Calculated properties

crystal  case  theory  lowest Hirshfeld spin population on one ethoxo ligand  highest Hirshfeld spin population on one ethoxo ligand
gaseous Si(OH)(OEt)3⁺  doublet, cation of: triethoxy(hydroxy)silane  ωB97X-D3(BJ)  0.00  0.91